crystal  space group  system  method  remark  reduction of the lattice thermal conductivity at 300 K [%]  added thermal resistivity at 300 K [m K/kW]
4H-SiC  P63mc  Rh on Si's site, 4H polytype, hexagonal (h) Si site, charge +1, no free-carrier scattering, 1e20 defects/cm³, averaged over directions  PBEsol (partly with r2SCAN force constants) + T-matrix and Boltzmann transport  the same calculation in r2SCAN missed its lab check on dopants that give free carriers; the defect's scattering is probably a little low; from a small supercell, whose images affect the defect strongly  62  3.8